Computed values

PBEsol ΔSCF on r2SCAN+rVV10 geometries predicts that Ge(111), with one H on each top Ge atom (remark: a 3p hole stands in for the 3d one) has a core-level Ge 3d5/2 binding energy (interior line, about 4 Å deep, from the vacuum level, calibrated to one measured line) of 33.82 eV.